Calculated properties

formula & symmetry & method & remark & result \\
\hline
Ca5Pu3N8 & R-3m & DFT (r2SCAN) & - & electrons per atom (filled shells, Pu 6d) 1.8; band centre from the Fermi level (filled shells, Pu 6d) -2.96 eV; electrons per atom (filled shells, Pu 5f) 4.9; band centre from the Fermi level (filled shells, Pu 5f) -1.50 eV; electrons per atom (filled shells, N 2p) 4.2; band centre from the Fermi level (filled shells, N 2p) -2.39 eV \\
Y$_2$PdAu$_3$Ge$_4$ (yttrium palladium gold germanide) & P$\bar{4}$m2, #115 & DFT (r2SCAN) & - & formation energy -0.57 eV/atom \\
MnRhGe & P63/mmc & DFT (r2SCAN) & - & absorption of a small sphere in water (400 to 700 nm) 17 μm²/μm³; absorption of a small sphere in water (700 to 1350 nm) 8.1 μm²/μm³ \\
KSe$_2$Br$_4$ & P1, #1 & r2SCAN+rVV10 & - & nearest neighbours (Se–Se) 2.25 Å; nearest neighbours (Se–Br) 2.41 Å; nearest neighbours (K–Br) 3.14 Å \\
Ba$_4$Tb$_2$Cd$_3$S$_{10}$ (barium terbium cadmium sulfide) & Cmc2$_1$, #36 & r2SCAN+rVV10 & - & bulk modulus 52 GPa \\
Pd$_6$Sr$_2$SiSb & C2/m, #12 & DFT (r2SCAN) & - & mean Bader charge (Sr) 1.46 e; mean Bader charge (Pd) -0.61 e; mean Bader charge (Si) 0.79 e; mean Bader charge (Sb) -0.05 e \\
Y-Zn-Ga compound Y$_2$Zn$_2$Ga$_3$ & Cmcm, #63 & DFT (r2SCAN) & - & resistivity times mean free path along worst axis 59.0 ×10⁻¹⁶ Ω m² \\
Y$_3$Rh$_5$Si$_2$ (yttrium rhodium silicide) & P4/mbm, #127 & DFT (r2SCAN) & - & field gradient Vzz (Si) -1.38 ×10²¹ V/m²; field gradient's asymmetry (Si) 0.68 \\
Sm-Co-Ga compound Sm$_8$CoGa$_3$ & P6$_3$mc, #186 & DFT (r2SCAN) & - & mean Bader basin volume (Sm) 23.3 Å³; mean Bader basin volume (Co) 28.4 Å³; mean Bader basin volume (Ga) 34.5 Å³ \\
BaSm$_2$Sc$_2$O$_7$ (barium samarium scandium oxide) & P4$_2$/mnm, #136 & DFT (r2SCAN) & - & electrons per atom (filled shells, Ba 5p) 5.9; band centre from the valence band top (filled shells, Ba 5p) -10.65 eV; electrons per atom (filled shells, Sm 5d) 1.2; band centre from the valence band top (filled shells, Sm 5d) -2.10 eV; electrons per atom (filled shells, Sc 3d) 1.2; band centre from the valence band top (filled shells, Sc 3d) -2.18 eV \\
Ti-Rh-Zn-Al compound TiRhZnAl & F$\bar{4}$3m, #216 & DFT (r2SCAN) & - & mean Bader charge (Ti) 1.37 e; mean Bader charge (Rh) -2.38 e; mean Bader charge (Zn) -0.50 e; mean Bader charge (Al) 1.51 e \\
BaLa$_3$Se$_4$ (barium lanthanum selenide) & Cmmm, #65 & r2SCAN+rVV10 & - & interband ε2 (0.5 eV) 10; interband ε2 (0.75 eV) 2.6; interband ε2 (1 eV) 1.5; interband ε2 (1.25 eV) 1.3; interband ε2 (1.5 eV) 1.9; interband ε2 (2 eV) 3.1 \\
Ag-Zn-In compound Ag$_4$ZnIn$_2$ & C2/m, #12 & DFT (r2SCAN) & metallic, and in good metals electrons carry most of the heat & bulk over shear modulus 3.34; longitudinal sound speed 3.49 km/s; transverse sound speed 1.61 km/s; mean sound speed 1.82 km/s; Debye temperature 202 K; minimum lattice thermal conductivity 0.52 W/(m K) \\
Sr-Mg-In compound Sr$_2$Mg$_2$In$_3$ & Cmcm, #63 & DFT (r2SCAN) & metallic, and in good metals electrons carry most of the heat & bulk over shear modulus 1.74; longitudinal sound speed 3.78 km/s; transverse sound speed 2.16 km/s; mean sound speed 2.40 km/s; Debye temperature 229 K; minimum lattice thermal conductivity 0.47 W/(m K) \\
Sr-Au-Al-Sn compound Sr$_2$Au$_3$Al$_4$Sn & P$\bar{4}$m2, #115 & DFT (r2SCAN) & - & mean Bader basin volume (Sr) 18.9 Å³; mean Bader basin volume (Au) 35.4 Å³; mean Bader basin volume (Al) 11.2 Å³; mean Bader basin volume (Sn) 30.3 Å³ \\
Sr-Au-Al compound SrAu$_2$Al$_2$ & I4/mmm, #139 & DFT (r2SCAN) & - & calculated band gap with spin-orbit coupling 0.00 eV \\